DFT results

## orthorhombic CsZr₆CI₁₄ (No. 64)
r2SCAN+rVV10 results
spin splitting between the valence band edges: 0.92 eV
opposite-spin conduction band edge above the CBM: 0.40 eV